Relaxed structures from a DFT study of interstitial He at the C core of the 90° Shockley partial in SiC (F-43m)

They can include metastable forms and reference structures, such as a clean host or a free molecule. Learned potentials proposed many of the starting structures, and made any amorphous part.

The defect in the dipole's cell (C288HeSi288, charge -2), relaxed in r2SCAN:
577
Lattice="15.0888 -15.1411 0.0158 16.9147 15.1411 -0.0209 0 0 12.3218" pbc="T T T"
Si 17.46 -12.283 0.012
C 12.054 -10.417 0.009
Si 13.835 -9.777 0.009
C 8.442 -7.883 0.015
C 13.82 -7.885 0.006
Si 15.604 -7.252 0.006
C 15.64 -5.366 0.005
C 20.923 -5.38 0.006
Si 22.694 -4.785 0.023
Si 6.603 -4.696 0.01
Si 17.425 -4.731 0.003
C 22.748 -2.901 0.025
C 27.847 -2.92 0.01
C 6.527 -2.803 0.006
C 17.532 -2.845 0.001
Si 2.878 -2.196 0.012
Si 14.032 -2.2 0.002
C 2.619 -0.308 0.033
C 14.294 -0.316 0.003
Si 0.816 0.322 0.007
Si 6.055 0.361 0.016
C 16.281 2.212 -0.002
C 27.27 2.155 0.007
Si 18.08 2.842 -0.006
Si 29.044 2.83 -0.006
Si 12.829 2.894 0
C 18.157 4.736 0
C 23.549 4.684 0.026
C 12.869 4.762 0.005
Si 25.35 5.332 0.003
Si 14.634 5.373 0.002
Si 19.951 5.355 0.003
C 9.34 7.241 -0.003
C 14.638 7.254 0.006
C 19.969 7.256 0.001
Si 11.105 7.85 0.019
Si 16.404 7.885 0
Si 21.758 7.889 0.006
C 11.081 9.714 0.048
C 16.366 9.774 -0.003
C 21.733 9.792 -0.004
Si 12.828 10.352 0.007
Si 18.13 10.408 -0.007
C 18.033 12.298 -0.013
Si 14.472 12.905 -0.015
Si 10.918 0.492 0.138
Si 23.539 2.758 0.061
Si 24.517 -2.329 0.176
C 25.056 -0.505 0.621
Si 8.82 0.5 1.165
C 26.593 -0.497 1.323
C 9.409 -2.736 1.449
C 13.053 -12.937 1.548
C 14.737 -10.407 1.548
C 20.031 -10.367 1.53
Si 11.128 -9.803 1.55
Si 16.504 -9.769 1.547
C 11.128 -7.889 1.546
C 16.488 -7.886 1.545
C 21.774 -7.882 1.538
Si 12.926 -7.252 1.548
Si 18.257 -7.247 1.543
C 12.963 -5.355 1.547
C 18.287 -5.369 1.543
C 7.55 -5.298 1.547
Si 9.369 -4.663 1.509
Si 14.768 -4.729 1.545
Si 20.059 -4.75 1.546
C 20.144 -2.868 1.54
C 14.876 -2.84 1.547
Si 11.34 -2.153 1.525
Si 16.69 -2.203 1.54
C 22.168 -0.381 1.49
C 16.935 -0.318 1.526
Si 18.754 0.313 1.497
Si 30.176 0.311 1.514
C 3.262 2.229 1.534
C 13.651 2.219 1.541
C 18.961 2.202 1.527
C 8.451 2.317 1.465
Si 15.43 2.847 1.539
Si 20.791 2.806 1.53
Si 4.985 2.905 1.516
Si 10.205 2.943 1.525
C 15.499 4.737 1.542
C 20.848 4.712 1.541
C 26.243 4.665 1.537
C 10.222 4.794 1.538
Si 6.698 5.403 1.507
Si 11.993 5.377 1.544
Si 17.278 5.366 1.54
C 17.293 7.26 1.54
C 22.667 7.254 1.548
Si 13.751 7.869 1.548
Si 19.074 7.89 1.54
C 13.715 9.747 1.55
C 19.043 9.788 1.536
Si 15.465 10.392 1.538
Si 20.824 10.431 1.534
C 15.373 12.279 1.526
Si 17.111 12.929 1.525
C 16.89 14.821 1.52
Si 14.815 -12.294 1.551
Si 23.545 -7.294 1.551
Si 7.544 -7.231 1.557
C 23.54 -5.446 1.56
Si 25.289 -4.84 1.627
C 3.827 -2.812 1.556
Si 21.916 -2.27 1.555
Si 26.964 -2.333 1.558
Si 5.614 -2.145 1.568
C 5.339 -0.257 1.613
C 11.76 -0.3 1.59
Si 3.485 0.344 1.564
Si 13.506 0.326 1.56
Si 26.265 2.728 1.551
Si 22.653 5.331 1.565
C 11.99 7.242 1.557
C 25.262 -2.998 1.72
C 24.38 2.108 1.654
Si 23.911 0.234 1.875
C 9.096 -0.279 2.893
Si 8.604 -2.108 3.021
C 29.28 -0.338 3.013
Si 21.331 0.271 3.018
Si 27.399 0.264 2.966
Si 7.582 2.946 3.014
C 7.581 4.801 3.042
C 15.716 -12.927 3.089
Si 17.466 -12.285 3.092
C 12.049 -10.424 3.088
C 17.395 -10.402 3.087
Si 13.832 -9.781 3.087
Si 19.149 -9.758 3.081
C 8.441 -7.884 3.095
C 13.82 -7.89 3.086
C 19.129 -7.887 3.082
Si 15.603 -7.254 3.085
Si 20.892 -7.271 3.08
Si 10.236 -7.23 3.083
C 15.641 -5.368 3.084
C 20.9 -5.415 3.085
C 10.256 -5.306 3.07
Si 22.664 -4.844 3.093
Si 12.079 -4.705 3.086
Si 17.425 -4.731 3.083
Si 6.655 -4.638 3.093
C 22.672 -3.018 3.091
C 27.849 -2.906 3.105
C 12.163 -2.808 3.095
C 17.53 -2.848 3.08
C 6.646 -2.67 3.092
Si 2.87 -2.198 3.089
Si 14.024 -2.192 3.09
Si 19.316 -2.221 3.077
C 2.626 -0.307 3.087
C 14.3 -0.313 3.111
C 19.542 -0.333 3.055
Si 0.826 0.323 3.071
Si 10.873 0.346 3.09
Si 16.103 0.32 3.084
C 11.018 2.238 3.06
C 16.287 2.212 3.077
C 21.656 2.159 3.094
C 27.241 2.162 3.063
C 5.824 2.351 3.068
Si 18.086 2.841 3.071
Si 29.03 2.819 3.06
Si 12.796 2.851 3.076
C 12.85 4.735 3.084
C 18.162 4.737 3.077
C 23.546 4.685 3.125
Si 25.349 5.33 3.084
Si 9.345 5.397 3.073
Si 14.624 5.36 3.082
Si 19.957 5.359 3.08
C 14.632 7.244 3.085
C 9.338 7.252 3.083
C 19.978 7.267 3.079
Si 11.108 7.845 3.103
Si 16.4 7.88 3.08
Si 21.771 7.906 3.083
C 11.09 9.698 3.132
C 16.362 9.77 3.077
C 21.763 9.83 3.074
Si 12.827 10.355 3.096
Si 18.127 10.405 3.074
C 18.028 12.296 3.065
Si 14.465 12.914 3.058
Si 6.019 0.5 3.215
Si 23.527 2.761 3.182
Si 24.352 -2.346 3.272
C 23.842 -0.513 3.737
Si 8.112 0.508 4.249
C 22.298 -0.5 4.405
C 26.732 -0.382 4.55
C 8.44 2.32 4.549
C 13.039 -12.94 4.621
Si 14.809 -12.299 4.627
C 14.734 -10.411 4.628
C 20.03 -10.363 4.63
Si 11.146 -9.78 4.629
Si 16.502 -9.772 4.627
C 11.137 -7.876 4.623
C 16.485 -7.888 4.626
C 21.776 -7.88 4.621
Si 18.254 -7.251 4.623
Si 23.546 -7.283 4.638
Si 7.543 -7.23 4.636
Si 12.932 -7.248 4.624
C 12.968 -5.355 4.621
C 18.282 -5.375 4.624
C 23.542 -5.428 4.646
C 7.55 -5.301 4.632
Si 20.053 -4.762 4.623
Si 9.366 -4.665 4.621
Si 14.771 -4.729 4.625
C 20.13 -2.891 4.621
C 3.809 -2.831 4.623
C 14.882 -2.845 4.623
C 9.403 -2.737 4.619
Si 21.898 -2.326 4.612
Si 26.958 -2.274 4.635
Si 16.691 -2.203 4.619
Si 5.579 -2.146 4.628
C 16.936 -0.319 4.62
Si 3.423 0.335 4.646
Si 13.442 0.337 4.645
Si 18.732 0.317 4.601
Si 30.155 0.309 4.572
C 3.256 2.229 4.622
C 13.64 2.221 4.62
C 18.947 2.207 4.614
Si 15.427 2.844 4.617
Si 20.767 2.822 4.616
Si 26.333 2.809 4.633
Si 4.981 2.91 4.62
Si 10.199 2.898 4.598
C 15.497 4.735 4.621
C 20.84 4.724 4.624
C 26.277 4.712 4.619
C 10.217 4.766 4.609
Si 22.644 5.346 4.643
Si 6.699 5.401 4.593
Si 11.988 5.367 4.626
Si 17.278 5.363 4.618
C 11.988 7.234 4.639
C 17.292 7.256 4.619
C 22.664 7.264 4.627
Si 13.75 7.863 4.627
Si 19.072 7.885 4.619
C 13.718 9.739 4.628
C 19.039 9.781 4.613
Si 15.464 10.393 4.616
Si 20.818 10.421 4.613
C 15.371 12.285 4.603
Si 17.112 12.93 4.603
C 16.892 14.823 4.585
Si 25.298 -4.826 4.686
C 25.276 -2.973 4.745
Si 11.298 -2.155 4.652
C 5.166 -0.282 4.681
C 11.578 -0.27 4.693
C 24.552 2.146 4.738
Si 24.984 0.264 4.96
C 7.827 -0.283 5.96
Si 21.491 0.262 6.042
Si 8.326 -2.139 6.094
C 19.624 -0.337 6.099
C 29.365 -0.34 6.128
Si 27.568 0.262 6.081
C 21.679 2.161 6.131
C 5.875 2.257 6.144
Si 7.591 2.933 6.102
C 7.58 4.79 6.128
Si 9.347 5.386 6.148
C 18.033 12.298 6.146
Si 14.471 12.905 6.145
C 15.711 -12.927 6.169
Si 17.46 -12.283 6.172
C 12.054 -10.416 6.17
C 17.395 -10.397 6.168
Si 13.835 -9.776 6.169
Si 19.147 -9.74 6.162
C 8.441 -7.88 6.176
C 13.82 -7.885 6.167
C 19.135 -7.869 6.163
Si 15.604 -7.251 6.166
Si 20.903 -7.252 6.162
Si 10.239 -7.24 6.163
C 15.64 -5.366 6.166
C 20.923 -5.38 6.167
C 10.27 -5.33 6.15
Si 22.695 -4.784 6.183
Si 6.603 -4.696 6.171
Si 12.09 -4.714 6.162
Si 17.424 -4.731 6.164
C 22.749 -2.899 6.186
C 27.847 -2.921 6.169
C 6.527 -2.803 6.167
C 12.194 -2.827 6.161
C 17.531 -2.845 6.161
Si 2.878 -2.196 6.172
Si 14.031 -2.2 6.162
Si 19.325 -2.218 6.151
C 2.619 -0.308 6.193
C 14.294 -0.316 6.163
Si 0.815 0.322 6.164
Si 16.092 0.323 6.151
Si 6.055 0.361 6.177
C 16.28 2.212 6.158
C 27.269 2.158 6.159
C 11.074 2.341 6.153
Si 18.079 2.842 6.154
Si 23.525 2.771 6.213
Si 29.044 2.831 6.153
Si 12.83 2.893 6.161
C 18.157 4.736 6.16
C 23.545 4.693 6.182
C 12.869 4.762 6.166
Si 25.347 5.336 6.162
Si 14.634 5.373 6.163
Si 19.951 5.355 6.164
C 9.34 7.241 6.158
C 14.638 7.254 6.167
C 19.969 7.256 6.162
Si 11.105 7.85 6.181
Si 16.404 7.885 6.161
Si 21.758 7.89 6.166
C 11.081 9.714 6.21
C 16.366 9.774 6.157
C 21.733 9.792 6.156
Si 12.828 10.351 6.167
Si 18.131 10.408 6.154
Si 24.519 -2.32 6.338
Si 10.918 0.492 6.299
C 25.056 -0.491 6.781
Si 8.821 0.5 7.326
C 26.613 -0.498 7.48
C 9.409 -2.736 7.61
C 22.139 -0.389 7.644
C 8.451 2.317 7.626
C 13.057 -12.936 7.705
Si 14.817 -12.293 7.71
C 14.738 -10.406 7.709
C 20.031 -10.366 7.691
Si 11.131 -9.799 7.711
Si 16.505 -9.768 7.708
C 11.128 -7.887 7.707
C 16.488 -7.885 7.706
C 21.775 -7.881 7.699
Si 12.927 -7.251 7.709
Si 23.545 -7.293 7.711
Si 7.544 -7.231 7.718
Si 18.257 -7.247 7.704
C 12.963 -5.355 7.708
C 18.286 -5.37 7.704
C 23.54 -5.445 7.721
C 7.55 -5.298 7.708
Si 20.057 -4.751 7.707
Si 9.368 -4.662 7.67
Si 14.768 -4.728 7.705
C 20.139 -2.871 7.7
C 3.827 -2.812 7.716
C 14.875 -2.84 7.708
Si 21.908 -2.276 7.713
Si 26.966 -2.332 7.716
Si 11.34 -2.153 7.685
Si 16.689 -2.203 7.701
Si 5.614 -2.145 7.729
C 16.933 -0.318 7.686
Si 3.485 0.344 7.724
Si 13.507 0.326 7.721
Si 18.751 0.312 7.657
Si 30.183 0.312 7.671
C 3.262 2.229 7.694
C 13.651 2.219 7.702
C 18.959 2.202 7.688
Si 26.272 2.741 7.699
Si 15.43 2.847 7.701
Si 20.787 2.805 7.691
Si 4.985 2.905 7.677
Si 10.205 2.943 7.686
C 15.499 4.737 7.703
C 20.848 4.712 7.702
C 26.244 4.671 7.697
C 10.222 4.794 7.699
Si 22.652 5.332 7.726
Si 6.698 5.403 7.668
Si 11.993 5.377 7.706
Si 17.279 5.366 7.701
C 11.99 7.242 7.718
C 17.293 7.26 7.702
C 22.667 7.255 7.709
Si 13.751 7.87 7.709
Si 19.074 7.89 7.701
C 13.716 9.748 7.71
C 19.043 9.788 7.697
Si 15.465 10.391 7.698
Si 20.824 10.43 7.696
C 15.374 12.278 7.685
Si 17.113 12.929 7.685
C 16.894 14.82 7.679
Si 25.289 -4.836 7.788
C 5.339 -0.257 7.773
C 11.761 -0.3 7.751
C 24.347 2.128 7.789
C 25.261 -2.992 7.881
Si 23.858 0.234 8.006
C 9.097 -0.279 9.054
Si 27.463 0.253 9.136
He 25.49 0.86 9.14
C 15.717 -12.927 9.25
C 12.054 -10.417 9.248
C 17.395 -10.402 9.248
Si 13.835 -9.777 9.248
Si 19.149 -9.758 9.242
C 13.822 -7.887 9.247
C 19.129 -7.888 9.243
Si 15.604 -7.253 9.246
Si 20.892 -7.271 9.241
Si 10.236 -7.23 9.245
C 15.641 -5.367 9.245
C 20.898 -5.416 9.246
C 10.256 -5.305 9.232
Si 12.079 -4.705 9.247
Si 17.424 -4.732 9.244
C 17.528 -2.849 9.241
Si 2.87 -2.198 9.25
Si 19.313 -2.222 9.238
Si 8.604 -2.108 9.182
C 2.627 -0.307 9.248
C 19.534 -0.335 9.217
C 29.306 -0.344 9.179
Si 0.827 0.323 9.232
Si 16.104 0.319 9.246
Si 21.32 0.267 9.184
C 11.018 2.238 9.221
C 16.288 2.211 9.239
C 27.27 2.168 9.219
C 5.824 2.351 9.229
Si 18.086 2.84 9.233
Si 29.041 2.829 9.219
Si 7.582 2.946 9.175
Si 12.796 2.851 9.237
C 12.85 4.735 9.245
C 18.162 4.736 9.238
C 7.581 4.801 9.203
Si 25.349 5.328 9.246
Si 9.345 5.398 9.234
Si 14.624 5.36 9.243
Si 19.958 5.358 9.242
C 14.632 7.244 9.246
C 9.339 7.252 9.244
C 19.978 7.266 9.24
Si 16.4 7.88 9.241
Si 21.772 7.904 9.245
C 16.362 9.77 9.238
C 21.763 9.83 9.236
Si 18.127 10.405 9.235
C 18.028 12.296 9.226
Si 14.472 12.909 9.22
Si 17.466 -12.285 9.253
C 8.441 -7.885 9.256
Si 22.663 -4.844 9.254
Si 6.655 -4.638 9.254
C 22.667 -3.019 9.251
C 27.852 -2.904 9.265
C 12.163 -2.808 9.257
C 6.646 -2.67 9.253
Si 14.025 -2.192 9.251
C 14.3 -0.313 9.272
Si 10.874 0.346 9.252
C 21.65 2.156 9.255
Si 23.516 2.761 9.337
C 23.545 4.685 9.288
Si 11.108 7.846 9.264
C 11.091 9.7 9.292
Si 12.828 10.356 9.256
Si 24.344 -2.34 9.433
Si 6.019 0.5 9.376
C 23.81 -0.509 9.907
Si 8.112 0.508 10.41
C 22.286 -0.508 10.57
C 26.742 -0.384 10.717
Si 30.165 0.31 10.739
C 8.44 2.32 10.71
C 16.897 14.823 10.748
C 13.043 -12.939 10.784
Si 14.811 -12.298 10.79
C 14.735 -10.41 10.789
C 20.03 -10.363 10.791
Si 11.149 -9.779 10.79
Si 16.503 -9.771 10.788
C 11.138 -7.875 10.784
C 16.485 -7.888 10.787
C 21.776 -7.88 10.782
Si 18.254 -7.252 10.784
Si 23.546 -7.282 10.799
Si 7.544 -7.232 10.797
Si 12.932 -7.247 10.785
C 12.968 -5.355 10.783
C 18.281 -5.376 10.785
C 23.542 -5.428 10.806
C 7.55 -5.302 10.793
Si 20.052 -4.764 10.784
Si 25.298 -4.825 10.846
Si 9.366 -4.666 10.782
Si 14.771 -4.729 10.786
C 20.125 -2.894 10.782
C 3.809 -2.831 10.785
C 14.882 -2.845 10.785
C 9.402 -2.737 10.78
Si 21.891 -2.33 10.774
Si 26.961 -2.273 10.797
Si 11.298 -2.156 10.813
Si 16.691 -2.204 10.781
Si 5.579 -2.146 10.789
C 5.165 -0.282 10.842
C 16.937 -0.319 10.783
Si 3.422 0.335 10.808
Si 13.442 0.337 10.806
Si 18.733 0.316 10.766
C 3.255 2.229 10.783
C 13.64 2.221 10.781
C 18.949 2.206 10.777
Si 15.428 2.844 10.778
Si 20.77 2.82 10.781
Si 26.345 2.807 10.798
Si 4.981 2.91 10.781
Si 10.199 2.898 10.759
C 15.497 4.735 10.782
C 20.841 4.722 10.786
C 26.28 4.71 10.781
C 10.217 4.766 10.77
Si 22.646 5.342 10.808
Si 6.699 5.401 10.754
Si 11.988 5.367 10.787
Si 17.279 5.363 10.779
C 11.988 7.235 10.799
C 17.292 7.256 10.781
C 22.664 7.261 10.79
Si 13.75 7.864 10.788
Si 19.072 7.885 10.78
C 13.718 9.74 10.79
C 19.039 9.781 10.775
Si 15.465 10.392 10.778
Si 20.818 10.421 10.774
C 15.374 12.283 10.766
Si 17.114 12.93 10.765
C 25.276 -2.971 10.903
C 11.578 -0.27 10.854
C 24.558 2.138 10.904
Si 24.973 0.245 11.147
C 7.827 -0.283 12.121
Si 21.5 0.259 12.211
Si 27.569 0.26 12.248
C 15.711 -12.927 12.333
C 17.394 -10.397 12.329
Si 19.147 -9.74 12.324
C 19.134 -7.869 12.324
Si 20.903 -7.252 12.323
Si 10.239 -7.241 12.324
C 10.27 -5.33 12.312
Si 12.09 -4.715 12.323
C 12.194 -2.827 12.322
Si 19.326 -2.218 12.314
Si 8.326 -2.139 12.255
C 19.629 -0.338 12.264
C 29.366 -0.342 12.291
Si 16.093 0.323 12.313
C 21.688 2.159 12.296
C 5.875 2.257 12.305
C 11.074 2.342 12.314
Si 7.591 2.933 12.263
C 7.58 4.789 12.289
Si 9.347 5.386 12.309
